DFT results

DFT (r2SCAN) gives Mn substituting for In in cubic In2O3 (C2 In site, charge state +2, 2 unpaired e⁻) an off-center displacement of Mn of 0.03 Å.